Simulation summary

[the study of adsorption in HSE06 (starting from r2SCAN+rVV10's structures)] orthorhombic Cu₂GeTeS₂ (010) surface (Imm2, No. 44) (remark: at this coverage): hydrogen adsorption energy calculated with the HSE06 hybrid functional = 0.55 eV
[the study of adsorption in HSE06 (starting from r2SCAN's structures)] Hf2TiN3 (I4/mmm), (001) surface: hydrogen adsorption energy calculated with the HSE06 hybrid functional = -0.225 eV
[the study of adsorption in HSE06 (starting from r2SCAN's structures)] rhombohedral Th₄C₂O (0001) surface (R3̄m, No. 166): hydrogen adsorption energy calculated with the HSE06 hybrid functional = -1.19 eV
[the study of adsorption in HSE06 (starting from r2SCAN's structures)] rhombohedral ZrNb₃C₄ (011̄8) surface (R3̄m, No. 166): hydrogen adsorption energy calculated with the HSE06 hybrid functional = -0.155 eV